- amorphous oxide with a metal composition of In:Ga:Zn = 4:1:1, O atom (bonded to 1 In and 2 Ga; to 1 In and 3 Ga without the defect; 3.85 Å from the defect) at interstitial H (charge -1; as a hydroxyl; nearest metals In at 2.6 Å, In at 2.6 Å, In at 2.7 Å, Ga at 3.1 Å and In at 3.1 Å): LAK on r2SCAN geometries (remark: such values missed their lab check; a learned potential made the glass; metals trap two of the electrons, and in HSE06 such forms are almost never as stable as charge +1; includes a lasting rearrangement of the glass) oxygen-17 quadrupolar coupling C_Q 5.02 MHz
- amorphous oxide with a metal composition of In:Ga:Zn = 1:1:4, O atom (bonded to 1 In, 1 Ga and 2 Zn; 3.05 Å from the defect) at an O vacancy with one H 3.0 Å away (charge -1; as H on metal; the missing O was bonded to 1 In and 2 Zn; the metals nearest to the vacant site are In at 1.5 Å, Zn at 1.7 Å, Zn at 2.6 Å, Ga at 3.1 Å and Zn at 3.1 Å): HSE06 on r2SCAN geometries (remark: such values missed their lab check; a learned potential made the glass; metals trap two of the electrons, and in HSE06 such forms are almost never as stable as charge +1) oxygen-17 quadrupolar coupling C_Q -2.18 MHz
- amorphous oxide with a metal composition of In:Ga:Zn = 1:1:2, O atom (bonded to 1 In, 1 Ga and 2 Zn; 3.40 Å from the defect) at interstitial H (charge -1; as a hydroxyl; nearest metals Zn at 2.5 Å, Zn at 2.6 Å, Ga at 2.7 Å, In at 2.9 Å and Zn at 3.0 Å): HSE06 on r2SCAN geometries (remark: such values missed their lab check; a learned potential made the glass; metals trap two of the electrons, and in HSE06 such forms are almost never as stable as charge +1; includes a lasting rearrangement of the glass) oxygen-17 quadrupolar coupling C_Q 2.05 MHz
- amorphous In-Zn oxide (In:Zn = 1:1), O atom (bonded to 3 In at 2.08 to 2.12 Å), defect-free, quenched sample 5: LAK on r2SCAN geometries (remark: such values missed their lab check; a learned potential made the glass) oxygen-17 quadrupolar coupling C_Q 5.79 MHz